C8H18O12U (#2) by r²SCAN+rVV10 shifted to the HSE06 gap => lowest photon energy with direct absorption coefficient α_dir ≥ 1 μm⁻¹ 4.60 eV, calculated E_onset − Eg 0.02 eV, lowest photon energy with direct absorption coefficient α_dir ≥ 10 μm⁻¹ 5.46 eV, direct absorption coefficient at 589 nm 0.00 per μm, photovoltaic efficiency limit of a 0.5 μm film from direct optical transitions 0.0 %
LaNpO4(OH)2 (#2) by r²SCAN shifted to the HSE06 gap+SOC => lowest photon energy with direct absorption coefficient α_dir ≥ 1 μm⁻¹ 3.13 eV, calculated E_onset − Eg 0.11 eV, lowest photon energy with direct absorption coefficient α_dir ≥ 10 μm⁻¹ 4.38 eV, direct absorption coefficient at 589 nm 0.00 per μm, photovoltaic efficiency limit of a 0.5 μm film from direct optical transitions 2.9 %